Computed values

r2SCAN+rVV10 run on cubic ZnS(110)/cubic Gd2O3(110) stack finished: ideal work of separation = 1.46 J/m^2, minimum distance across the interface d_min = 1.93 angstrom, interface dipole potential step ΔV = 2.66 eV
r2SCAN+rVV10 run on Im-3m Fe(111) on Fm-3m K2PdCl6(111) finished: minimum distance across the interface d_min = 2.28 angstrom, interface dipole potential step ΔV = -2.17 eV